Computed values

Q: What does harmonic transition-state theory on RPBE//rev-vdW-DF2 give for the reaction CCHC(C)CHO* + O* → CCHC(C)CO* + OH* on the Ru(10-11) surface?
A: The log10 of the forward rate constant in s⁻¹ (200 °C, per site at unit coverages) is -4.6, the log10 of the forward rate constant in s⁻¹ (300 °C, per site at unit coverages) is -1.6, the log10 of the forward rate constant in s⁻¹ (400 °C, per site at unit coverages) is 0.6 and the log10 of the backward rate constant in s⁻¹ (300 °C, per site at unit coverages) is 3.0.

Task: estimate the harmonic transition-state theory on r2SCAN+rVV10//rev-vdW-DF2 result for the reaction CH3CH2C(O)CCCHCHC* → CH3CH2C(C)O* + CCHCHC* on Mo(321) (remark: the same calculation in rev-vdW-DF2 missed its lab check on barriers).
Answer: log10 of the forward rate constant in s⁻¹ (200 °C) 2.8, log10 of the forward rate constant in s⁻¹ (300 °C) 4.6, log10 of the forward rate constant in s⁻¹ (400 °C) 5.8 and log10 of the backward rate constant in s⁻¹ (300 °C, per site at unit coverages) -0.7